First-principles data

Au2AgZn (R-3m), (11-20) surface, 8.6 Å film by r²SCAN+SOC → WF 4.45 eV
HfZrTa2Se8 (Cm), Nb substituting for Ta (site 2 of 2), 1 in 4 by r²SCAN+rVV10 → ΔE_sub -0.13 eV
Fe4NiPt5Cu2 (I4/mmm) by GAM (remark: doubtful: it includes the strain energy of another functional's geometry) → enthalpy of mixing ΔH_mix from the P4/mmm end members Fe2Ni3Cu and Fe2Pt3Cu 5.373 meV/atom
ScPtPdZn (I-4m2) by rMS-RPBEl (remark: doubtful: it includes the strain energy of another functional's geometry) → enthalpy of formation -0.90 eV atom⁻¹